Computed values

According to rVV10, Ge4SSe6Te [P3m1] (remark: without LO-TO splitting) has a top optical phonon of 309 cm-1.
At the PET-MAD-S 1.6 (machine-learned potential) level, zinc titanium nitride [I4$_1$/amd, #141] shows a lowest optical phonon at the zone centre (negative if imaginary) of -123.3 cm⁻¹.
At the DFT-HSE06 level, MgPb3Se2Te2 [R3m] shows a volume of 29.7 Å³/atom.
According to DFT-r2SCAN, D022 vanadium trialuminide [I4/mmm, #139] has a bulk modulus of 133 GPa.
At the DFT-PBEsol level, Ag$_7$Ni [Fm$\bar{3}$m, #225] shows a density of 10.64 g/cm³, a mean distance to the nearest neighbour of 2.821 Å, a lattice constant a of 7.979 Å and a mean distance from the Ni site to its 12 nearest neighbours of 2.821 Å.
According to DFT-PBEsol, Ag$_3$NO$_3$Se [R3c, #161] has an elastic Debye temperature of 164.0 K.
According to DFT-HSE06, Au$_3$Pt$_5$Co$_2$Fe$_2$ [Cm, #8] has a calculated band gap of 0.00 eV.
According to DFT-HSE06, Cu$_2$Nb [P6/mmm, #191] has an elastic Debye temperature of 438.8 K.
At the DFT-r2SCAN level, Heusler Co$_2$FeGe [Fm$\bar{3}$m, #225] ((110)-plane biaxial strain: -3%) shows a density of 9.181 g/cm³, a mean distance to the nearest neighbour of 2.395 Å, a shortest distance from Fe to its first shell of neighbours of 2.396 Å, a longest distance from Fe to its first shell of neighbours of 2.480 Å and a strain normal to the (110) plane of 2.153 %.
At the DFT-HSE06 level, Mo$_3$ZrSe$_2$Te$_6$ [P3m1, #156] shows a calculated band gap of 0.00 eV.
At the DFT-r2SCAN level, Au$_5$K$_7$Sb$_4$O$_{16}$ [P2, #3] shows a mean electron mass of 0.56 m_e.
According to DFT-r2SCAN, LaOs2Ge2 [I4/mmm] has a volume of 18.9 Å³/atom.
According to evGW0@r2SCAN, C$_4$H$_{11}$NO$_2$S [Pmn2$_1$, #31] ([100], [001] shear strain component = +2.25%) has a calculated band gap of 9.34 eV.
At the PET-OMat-S (machine-learned potential) level, Ga$_6$Sr$_4$O$_{12}$S [I$\bar{4}$3m, #217] ((001)-plane biaxial strain: +0.75%) shows an energy relative to the unstrained cell of 0.285 meV/atom and a mean in-plane stress, positive in tension of 0.396 GPa.
At the MGGAC level, Al4CO4 [Cmc21] (+4.5% shear strain between [010] and [100]) shows a calculated smallest direct gap of 4.779 eV.
According to DFT-PBEsol, RuCrSb2 [Pmc21] has a volume of 18.4 Å³/atom.
At the DFT-PBEsol level, Mn$_3$CdSe$_2$Te$_2$ [R3m, #160] (0.5 GPa) (remark: not the ground state) shows a calculated band gap of 0.00 eV.
According to r2SCAN+rVV10, CB$_4$Cl$_6$O [R3m, #160] has an energy of formation of -0.83 eV/atom.
At the r2SCAN+rVV10 level, SiGe$_3$N$_4$O$_2$ [P1, #1] (+4.5% (001) biaxial strain, out-of-plane dimension fixed) shows a calculated smallest direct gap of 2.928 eV.
According to r2SCAN+D3(BJ), TaFeTe$_3$ [P2$_1$/m, #11] (spin-unpolarized) (remark: doubtful: it includes the strain energy of another functional's geometry) has an energy relative to the ferromagnetic start of 742.6 meV per Fe atom.
At the DFT-r2SCAN level, Ga$_3$NP$_2$ [P3m1, #156] shows a bulk modulus of 104 GPa.
According to N12, Sn$_2$Pb$_2$SeS$_3$ [Cmmm, #65] (uniaxial strain ε = +1% along [001]) has an energy relative to the unstrained cell of 0.418 meV/atom and a uniaxial stress, positive in tension of 0.619 GPa.
According to DFT-r2SCAN, ZnAg$_2$Ba$_2$O$_2$Se$_2$ [I4/mmm, #139] has a calculated band gap of 0.87 eV.
At the DFT-PBEsol level, NiCoRu$_2$Sr$_4$Si$_4$ [Fmm2, #42] shows a volume of 22.9 Å³/atom.